First-principles data

## InB2P2As in P3m1, Ge-on-As substitution (GeAs), 1 in 4
optB88-vdW results
remark: doubtful: it includes the strain energy of another functional's geometry
substitution energy E_sub: -0.07 eV

## LaO (lanthanum monoxide) in I-43m, (110) slab, 10.5 Å film
HSEsol results
vacuum work function: 2.33 eV